Computed values

At the r2SCAN-D4//ωB97X-D3(BJ) level, the gas-phase ion-pair formation e⁻ + Mo(NtBu)(NMe2) → Mo(NMe2)⁻ + NtBu⁺ (rearranged) + e⁻ (remark: not checked against measurements) shows a thermochemical threshold at 0 K of 10.12 eV.

According to B2GP-PLYP-D3(BJ)//ωB97X-D3(BJ), the gas-phase DEA reaction TeO(OH)₂ + e⁻ → Te(OH)₂⁻ + O (remark: not checked against measurements) has a thermochemical threshold at 0 K of 3.10 eV.

At the CCSD(T)//ωB97X-D3(BJ) level, the gas-phase dissociative ionization e⁻ + AlMe(SMe) → AlMe + SMe⁺ + 2 e⁻ (remark: not checked against measurements) shows a thermochemical threshold at 0 K of 11.50 eV.

At the r2SCAN-D4//ωB97X-D3(BJ) level, the reaction TaOCl₂(g) + e⁻ → TaOCl⁺(g) + Cl⁻(g) + e⁻ (remark: not checked against measurements) shows a thermochemical threshold at 0 K of 9.66 eV.